First-principles data

Y3RhIr2 intermetallic [P4/mmm, #123]; r2SCAN; log moment slope with log volume: 5.39; hydrostatic bulk modulus: 130 GPa
yttrium aluminum antimonide Y5Al2Sb2 [Cmce, #64]; r²SCAN+rVV10; log moment slope with log volume: 1.43; hydrostatic bulk modulus: 65.7 GPa
perovskite-type BPrRh3; r2SCAN (remark: 4f moments left out); log moment slope with log volume: 4.80; hydrostatic bulk modulus: 181 GPa
Nb2CoPt5 [Amm2]; r2SCAN; log moment slope with log volume: 0.86; hydrostatic bulk modulus: 253 GPa
La2TiPd3Sn4 intermetallic [P-4m2, #115]; r2SCAN; log moment slope with log volume: 5.25; hydrostatic bulk modulus: 93.5 GPa
bismuth manganese iridium oxide Bi2MnIrO8 [Cmmm, #65]; r²SCAN+U; log moment slope with log volume: 1.58; hydrostatic bulk modulus: 120 GPa
lanthanum cobalt arsenide LaCoAs2 [P4/nmm, #129]; r2SCAN; log moment slope with log volume: 2.70; hydrostatic bulk modulus: 90.8 GPa
copper iron oxide CuFeO [P4/nmm, #129]; r2SCAN; log moment slope with log volume: 0.11; hydrostatic bulk modulus: 174 GPa
Sc12Ni6Zn intermetallic [Im-3, #204]; r2SCAN; log moment slope with log volume: 0.09; hydrostatic bulk modulus: 78.5 GPa
Y3Sc2Mg3 intermetallic [Immm, #71]; r2SCAN; log moment slope with log volume: 0.06; hydrostatic bulk modulus: 46.0 GPa
Y5Ru2Pt [I4/mcm]; r2SCAN; log moment slope with log volume: 7.10; hydrostatic bulk modulus: 72.1 GPa
manganese iron arsenide Mn2FeAs [F-43m, #216]; r2SCAN; log moment slope with log volume: 1.09; hydrostatic bulk modulus: 92.6 GPa
Ti4VPd intermetallic [C2/m, #12]; r2SCAN; log moment slope with log volume: 1.25; hydrostatic bulk modulus: 132 GPa
lanthanum copper manganese sulfide La2CuMnS5 [Cmc21, #36]; r2SCAN; log moment slope with log volume: 0.54; hydrostatic bulk modulus: 71.9 GPa
Hf2RhIn intermetallic [P4/mmm, #123]; r2SCAN; log moment slope with log volume: 2.71; hydrostatic bulk modulus: 129 GPa
CaMnAl9 intermetallic [P63/mmc, #194]; r2SCAN; log moment slope with log volume: 2.61; hydrostatic bulk modulus: 73.9 GPa
FeIr [C2/m]; r2SCAN; log moment slope with log volume: 0.73; hydrostatic bulk modulus: 240 GPa
Mn2TaGa intermetallic [P4/mmm, #123]; r2SCAN; log moment slope with log volume: 1.54; hydrostatic bulk modulus: 132 GPa
lanthanum iridium oxide LaIrO5 [P-1, #2]; r2SCAN; log moment slope with log volume: 0.01; hydrostatic bulk modulus: 61.6 GPa
V13Mn2 intermetallic [P-1, #2]; r2SCAN; log moment slope with log volume: 22.0; hydrostatic bulk modulus: 151 GPa
CrIr5 intermetallic [Cmmm, #65]; r2SCAN; log moment slope with log volume: 3.03; hydrostatic bulk modulus: 325 GPa
Y12Co6Bi intermetallic [Im-3, #204]; r2SCAN; log moment slope with log volume: 2.87; hydrostatic bulk modulus: 54.4 GPa
iron silicide Fe10Si [C2/m, #12]; r2SCAN; log moment slope with log volume: 0.66; hydrostatic bulk modulus: 180 GPa
CrLa2O2Se2 [P-1, #2]; r2SCAN; log moment slope with log volume: 0.27; hydrostatic bulk modulus: 75.7 GPa